Task: estimate the optB88-vdW//rev-vdW-DF2 result for SiHCl3 adsorbed on the Co/Si-terminated CoSi2(110) surface (remark: the same calculation in rev-vdW-DF2 missed its lab check; some starts fell apart, so it may be short-lived).
Answer: adsorption energy ΔE_ads (exothermic negative) -0.53 eV and formation energy taking HCl(g), SiH4(g) and H2(g) as reference states -3.02 eV

Q: What does rev-vdW-DF2 give for an ordered monolayer of the aminosilane C14H16F17NSi (O-H* + R-SiMe2(NMe2) → O-SiMe2R* + HNMe2, R = 1H,1H,2H,2H-perfluorodecyl) on α-cristobalite SiO2(101) with 4.9 single silanols per nm² (2.45 molecules per nm², 2 per cell) (remark: not checked against measurements)?
A: The energy of reaction per attached molecule starting from the unfunctionalised substrate and the gas (negative if downhill) is -1.38 eV and the SAM formation energy per area vs the unfunctionalized surface and gas-phase precursor (favorable when negative) is -3.4 eV/nm².

Task: estimate the optB88-vdW//r2SCAN+rVV10 result for the reaction Ru(tmm)(CO)3 → Ru(tmm)(CO)2* + CO (Ru(tmm)(CO)3 = tricarbonyl(trimethylenemethane)ruthenium) at a full inhibitor layer of benzotriazole (bound by benzotriazole + NH2* → C6H4N3* + NH3; 3.4 per nm²) on amorphous Si3N4 surface with 4.3 NH2 nm⁻² and 4.3 NH nm⁻² (1.16 nm² cell) (remark: not checked against measurements; from a constrained structure, not a true saddle; its edge-sharing tetrahedra may be unusually reactive; one patch of a glass that a learned potential made; the slab has a lower form).
Answer: ETS − E(separated reactants) 2.81 eV, barrier height measured from the adsorbed state 3.59 eV and change in transition-state energy due to the inhibitor (inhibited − uninhibited, most favorable site on each) 2.10 eV

Q: What does r2SCAN+rVV10 give for a Cl atom (bonded to Ta; accepting 2 H bonds from O; one of 5 alike) of intact adsorbed TaCl5 on hydroxylated α-Al2O3(0001), with 15.3 bridging OH per nm² (coverage 0.73 per nm²) (remark: a bond of the surface opens)?
A: The internuclear distance of the chlorine-tantalum bond is 2.37 Å, the shortest H···acceptor distance among hydrogen bonds accepted from O is 2.23 Å and the vertical offset Δz from the highest non-H atom of the pre-adsorption surface is 2.9 Å.

Q: What does HSE06 + Boltzmann transport with a constant mean free path give for cubic RhHf2 [#227] (r2SCAN structure) (remark: the same calculation in r2SCAN missed its lab check; the mean Hall coefficient's sign depends on the scattering that is assumed; may not be converged)?
A: The ordinary Hall coefficient R0 in the weak-field limit at 295 K (negative for electron-like carriers) is -0.329 ×10⁻¹⁰ m³/C.

Task: estimate the binary-encounter-Bethe (BEB) theory on Hartree-Fock orbitals with an ωB97M-V threshold result for gaseous WCl3(OH) (name: trichloro(hydroxo)tungsten) (remark: not checked against measurements; Hartree-Fock's electronic state may differ from DFT's).
Answer: maximum total electron-impact ionization cross section 14.7 Å² and energy of the electron-impact ionisation cross-section maximum 76 eV

Task: estimate the ωB97M-V/SMD//B3LYP-D4 result for the first transition state in the aqueous cleavage of the Zr-O bond of Zr(OH)2F-OZr(OH)3 (a cluster model of ZrO2) by HF with H3O⁺ (3 further explicit waters, etchant at 1 mol/L, its parts already together, a path on which the metal first binds the new group; at this point: Zr-F forms).
Answer: WBI of the Zr–O bond to the leaving group 0.81, IAO atomic charge at the Zr centre 1.83 e, IAO charge q(O) of the leaving atom -0.80 e and bond order (Wiberg) of the nascent Zr–F bond 0.07

Task: estimate the PBE0-D3(BJ)//ωB97X-D3(BJ) result for gaseous Fe(CO)4(PH3) (name: tetracarbonyl(phosphine)iron) (remark: not checked against measurements).
Answer: vertical detachment energy (VDE) of the anion as a loosely bound fragment complex 2.95 eV